Calculated properties

Formula & Space group & System & Method & Result & expt. \\
\hline
ordered Zr$_{0.2}$Hf$_{0.8}$N & Immm & - & DFT (r2SCAN) & D$_{calc}$ 12.53 g/cm^3; mean nearest-neighbor separation 2.246 Å; cell length a 3.197 Å; unit-cell edge length b 4.526 Å; unit-cell parameter c 16.03 Å; avg. NN distance at the Hf site (6 neighbors) 2.257 Å & - \\
ordered IrIn$_{1.25}$Ga$_{0.75}$ & P$\bar{4}$3m & - & DFT (r2SCAN) & D$_{calc}$ 10.85 g/cm^3; mean nearest-neighbor separation 2.660 Å; cell length a 6.193 Å; avg. NN distance at the Ir site (8 neighbors) 2.682 Å & - \\
Ti2Fe4GeC & R-3m & - & DFT (PBEsol) & D$_{calc}$ 7.911 g/cm^3; mean nearest-neighbor separation 2.272 Å; cell length a 3.933 Å; unit-cell parameter c 18.98 Å; avg. NN distance at the Ge site (14 neighbors) 2.598 Å & - \\
In$_{2}$GaN$_{3}$ & Cm & - & DFT (PBEsol) & D$_{calc}$ 6.727 g/cm^3; mean nearest-neighbor separation 2.026 Å; cell length a 5.900 Å; unit-cell edge length b 10.23 Å; unit-cell parameter c 5.916 Å; lattice parameter β (conventional cell) 109.3 degrees & - \\
K$_{2}$LiScCl$_{6}$ & Fm$\bar{3}$m & - & DFT (r2SCAN) & D$_{calc}$ 2.285 g/cm^3; mean nearest-neighbor separation 2.692 Å; cell length a 9.987 Å; avg. NN distance at the K site (12 neighbors) 3.531 Å & - \\
BeGeS3 & R3m & - & PBE+D3(BJ) & D$_{calc}$ 3.179 g/cm^3; mean nearest-neighbor separation 2.240 Å; cell length a 3.422 Å; unit-cell parameter c 27.48 Å; avg. NN distance at the Be site (3 neighbors) 1.976 Å & - \\
TiNi$_{2}$Sb & P6$_{3}$/mmc & - & DFT (PBEsol) & D$_{calc}$ 8.326 g/cm^3; mean nearest-neighbor separation 2.502 Å; cell length a 4.127 Å; unit-cell parameter c 7.762 Å; avg. NN distance at the Ti site (14 neighbors) 2.844 Å & - \\
merenskyite (PdTe$_{2}$) & - & under an applied pressure of 1 GPa & DFT (PBEsol) & D$_{calc}$ 8.514 g/cm^3; mean nearest-neighbor separation 2.692 Å; d$_{min}$(Pd–any atom) 2.692 Å & PdTe2 (CdI2 type, P-3m1) at ambient pressure: density 8.29 g/cm³ (polycrystal) \\
Ga2TeSe & R3m & - & PBE+D3(BJ) & D$_{calc}$ 5.283 g/cm^3; mean nearest-neighbor separation 2.513 Å; cell length a 3.938 Å; unit-cell parameter c 24.30 Å; avg. NN distance at the Ga site (4 neighbors) 2.548 Å & - \\
TaWCo6 & P4/mmm & - & DFT (PBE) & D$_{calc}$ 12.58 g/cm^3; mean nearest-neighbor separation 2.536 Å; cell length a 3.619 Å; unit-cell parameter c 7.239 Å; avg. NN distance at the W site (12 neighbors) 2.538 Å & - \\
CoAgGaSb & Pmn21 & - & DFT (PBE) & D$_{calc}$ 8.465 g/cm^3; mean nearest-neighbor separation 2.533 Å; cell length a 3.805 Å; unit-cell edge length b 7.101 Å; unit-cell parameter c 5.202 Å; avg. NN distance at the Ga site (6 neighbors) 2.571 Å & - \\
SiS$_{2}$ & P4$_{2}$/mnm & - & DFT (LDA) & D$_{calc}$ 3.039 g/cm^3; mean nearest-neighbor separation 2.229 Å; cell length a 5.503 Å; unit-cell parameter c 3.327 Å; avg. NN distance at the S site (3 neighbors) 2.289 Å & SiS2 (orthorhombic, Ibam): density 2.02 g/cm³ \\
MgSnP$_{2}$ & R3m & - & DFT (r2SCAN) & D$_{calc}$ 3.398 g/cm^3; mean nearest-neighbor separation 2.483 Å; cell length a 4.133 Å; unit-cell parameter c 20.31 Å; avg. NN distance at the P site (4 neighbors) 2.540 Å & - \\
zinc-blende Si$_{0.5}$Ge$_{0.5}$ & - & - & DFT (PBEsol) & D$_{calc}$ 3.898 g/cm^3; mean nearest-neighbor separation 2.406 Å; cell length a 5.557 Å; avg. NN distance at the Si site (4 neighbors) 2.406 Å & - \\
SnPbGe2 & P3m1 & - & DFT (PBE) & D$_{calc}$ 6.180 g/cm^3; mean nearest-neighbor separation 2.723 Å; cell length a 4.461 Å; unit-cell parameter c 7.347 Å; avg. NN distance at the Pb site (4 neighbors) 2.763 Å & - \\
AgIn & Pm$\bar{3}$m & - & DFT (PBE) & D$_{calc}$ 8.487 g/cm^3; mean nearest-neighbor separation 3.047 Å; cell length a 3.519 Å; d$_{min}$(Ag–any atom) 3.047 Å & - \\
ZrW$_{3}$Si$_{4}$ & Cmc2$_{1}$ & - & DFT (r2SCAN) & D$_{calc}$ 10.50 g/cm^3; mean nearest-neighbor separation 2.508 Å; cell length a 8.227 Å; unit-cell edge length b 9.671 Å; unit-cell parameter c 6.004 Å; avg. NN distance at the W site (7 neighbors) 2.599 Å & - \\
rock-salt HgTe & Fm-3m & - & DFT (PBEsol) & D$_{calc}$ 10.04 g/cm^3; mean nearest-neighbor separation 3.005 Å; cell length a 6.009 Å; avg. NN distance at the Te site (6 neighbors) 3.005 Å & HgTe (F-43m): density 8.17 g/cm³ \\
ZrO2 & P42/nmc & at 8 GPa & DFT (PBEsol) & D$_{calc}$ 6.437 g/cm^3 & ZrO2 (tetragonal, P42/nmc) at ambient pressure: density 6.05 g/cm³ (ceramic, Y2O3-stabilised (Y-TZP)) \\
SnO$_{2}$ & C2/m & - & DFT (PBE) & D$_{calc}$ 5.734 g/cm^3; mean nearest-neighbor separation 2.015 Å; cell length a 13.22 Å; unit-cell edge length b 4.024 Å; unit-cell parameter c 6.877 Å; lattice parameter β (conventional cell) 107.4 degrees & SnO2 (cassiterite, P42/mnm): density 6.99 g/cm³ (gem-quality mineral) \\
rock-salt BN & - & - & rVV10 & D$_{calc}$ 3.753 g/cm^3; mean nearest-neighbor separation 1.764 Å; cell length a 3.528 Å; d$_{min}$(B–any atom) 1.764 Å & BN (cubic, zincblende, F-43m): density 3.48 g/cm³ (theoretical density) \\
Pt$_{2}$CoNiAl$_{4}$ & P4/mmm & - & DFT (PBEsol) & D$_{calc}$ 9.831 g/cm^3; mean nearest-neighbor separation 2.576 Å; cell length a 5.602 Å; unit-cell parameter c 3.314 Å; avg. NN distance at the Pt site (8 neighbors) 2.582 Å & - \\
GePb$_{5}$ & P3m1 & - & DFT (PBEsol) & D$_{calc}$ 8.166 g/cm^3; mean nearest-neighbor separation 2.854 Å; cell length a 4.725 Å; unit-cell parameter c 11.66 Å; avg. NN distance at the Pb site (4 neighbors) 2.925 Å & - \\
WSiC2 & P3m1 & - & DFT (PBEsol) & D$_{calc}$ 8.597 g/cm^3; mean nearest-neighbor separation 1.921 Å; cell length a 3.080 Å; unit-cell parameter c 11.09 Å; avg. NN distance at the W site (4 neighbors) 2.041 Å & - \\